r2SCAN run on SrBi2B4O10 (No. 2) finished: calculated hydrostatic deformation potential of the lowest direct gap (dE/d ln V) = -0.09 eV, bulk modulus = 52.3 GPa
r2SCAN+U run on FeV2(PO4)3 (No. 2) finished: calculated hydrostatic deformation potential of the lowest direct gap (dE/d ln V) = 2.61 eV, fractional change in magnetic moment per fractional change in volume = 0.08, bulk modulus = 144 GPa
r2SCAN run on Gd2Mo3O12 (C2/c) finished: calculated hydrostatic deformation potential of the lowest direct gap (dE/d ln V) = -2.47 eV, fractional change in magnetic moment per fractional change in volume = 0.01, bulk modulus = 74.4 GPa
r2SCAN run on CsZn4(BO3)3 (No. 13) finished: calculated hydrostatic deformation potential of the lowest direct gap (dE/d ln V) = -2.41 eV, bulk modulus = 61.8 GPa